Simulation summary

r²SCAN, of the electrons alone, at long wavelengths gives Al2SiO5 (space group Imm2, no. 44) a refractive index of 1.510 and a birefringence Δn of 0.038. When Al2SiO5 (sillimanite, Pnma) is measured, the refractive index is 1.66 (at 589 nm, average over directions) and the size of the birefringence is 0.021 (single crystal, visible). r2SCAN meta-GGA predicts that Ga3SbSe2Br2 (space group Imm2, no. 44) has a theoretical smallest direct gap of 1.28 eV. r²SCAN+rVV10 gives Li9Br7Cl2 (space group Fm-3m) a heat of formation of -1.8 eV atom⁻¹. r2SCAN meta-GGA predicts that D03 LaMg3 has a heat of formation of -0.2 eV atom⁻¹. Measurements on LaMg3 (Fm-3m) find a formation enthalpy of -51.7 kJ/mol (DO3). r²SCAN+rVV10 predicts that CsBi5Te8 (space group C2/m, no. 12) has a volumetric mass density of 6.85 g cm⁻³, an energy relative to competing phases of 19 meV per atom and a cohesive energy (E_coh) of 2.79 eV atom⁻¹. r²SCAN, averaged at 300 K predicts that Li8ThO6 (space group R-3) has a mean hole effective mass mh* of 3.09 m₀. an independent-particle absorption spectrum (r²SCAN+rVV10, shifted to HSE06's gap) gives Y6PtBr10 (space group P-1, no. 2) a Δn at 589 nm of 0.581, a real part of the complex refractive index at 589 nm of 2.00 and a theoretical blueshift of the optical absorption onset from the electronic band gap of 0.15 eV. rev-vdW-DF2 gives TaSeBr2 (space group Cmcm, no. 63) a heat of formation of -0.7 eV atom⁻¹.